DFT results

When KV<sub>5</sub>S<sub>8</sub> (#8) is calculated with r2SCAN, the K root mean square displacement (1D RMSD) at 0 K is 0.068 angstrom, the V root mean square displacement (1D RMSD) at 0 K is 0.044 angstrom and the S root mean square displacement (1D RMSD) at 0 K is 0.048 angstrom.
We ran r2SCAN+U on Mn<sub>3</sub>Ga<sub>2</sub>O<sub>8</sub> (#12) and found that its Mn root mean square displacement (1D RMSD) at 0 K is 0.038 angstrom, its Ga root mean square displacement (1D RMSD) at 0 K is 0.037 angstrom and its O root mean square displacement (1D RMSD) at 0 K is 0.052 angstrom.
When Mg<sub>2</sub>Se<sub>3</sub>O<sub>8</sub> (#15) is calculated with r2SCAN, the magnesium phonon band centre is 304 cm^-1, the selenium phonon band centre is 248 cm^-1 and the oxygen phonon band centre is 446 cm^-1.
When 1:2 ordered perovskite barium cobalt tantalate (at a temperature of 300 K) is calculated with r2SCAN+U, the cubic force at classical thermal amplitudes (% of harmonic) is 15, the % of heat-carrying phonon scattering from 4ph processes is 6 and the tunnelling contribution as a percentage of thermal conductivity is 8.
We ran HSE06 + spin-orbit coupling on electrons in Cs2HgO2 (I4/mmm) and found that its (PF/τ)_max (300 K) is 22 ×10¹⁰ W/(m K² s), its (PF/τ)_max (600 K) is 54 ×10¹⁰ W/(m K² s) and its (PF/τ)_max (900 K) is 73 ×10¹⁰ W/(m K² s).
We ran r2SCAN on HfTi<sub>3</sub>N<sub>4</sub> (#221) and found that its bulk resistivity at room temperature is 21.0 micro-ohm cm.
We ran HSE06 + spin-orbit coupling on electrons in hexagonal InGaO<sub>3</sub> (#194) and found that its (PF/τ)_max (300 K) is 2.0 ×10¹⁰ W/(m K² s), its (PF/τ)_max (600 K) is 5.6 ×10¹⁰ W/(m K² s) and its (PF/τ)_max (900 K) is 10 ×10¹⁰ W/(m K² s).
We ran r2SCAN on hexagonal rhodium monoboride and found that its bulk resistivity at room temperature is 7.4 micro-ohm cm.